DFT results

Task: estimate the LDA result for the (11-20) surface of Zr4GeC2As (P-6m2) (6.7 Å film) (remark: doubtful: it includes the strain energy of another functional's geometry).
Answer: γ_surf 2.2 J/m2

Q: What does r2SCAN give for a (11-20)-oriented Y2NiAs2 surface (P63/mmc) (8.1 Å film)?
A: The γ_surf is 1.4 J/m2.

Task: estimate the r2SCAN+rVV10 result for a free-standing 2D crystal of MoO2Cl2 (molybdenum dichloride dioxide).
Answer: electron affinity (EA) 5.6 eV

Task: estimate the HSE06 result for Sc substituting for In in PdIn (Pm-3m) (1 in 16).
Answer: ΔE_sub -1.2 eV

Task: estimate the HSE06 result for a (100) thin film of LaCoNiP2 (about 8 Å thick, with Y for the outermost La).
Answer: work function Φ 4.2 eV

Task: estimate the PBEsol result for CsKZn2As2 (P-3m1) (remark: without LO-TO splitting).
Answer: ω_max(Γ) 238 cm-1

Q: What does BLYP give for a (1 0 0)-oriented Ta2Ni3 surface (P4/nmm) (6.3 Å film)?
A: The work function Φ is 3.4 eV.

Task: estimate the PBEsol result for neutral ruthenium on the platinum site (Ru_Pt) in RuPt (P-6m2) (36-atom cell).
Answer: average DOS within approximately ±0.4 eV of the Fermi level 1.327 states/eV per atom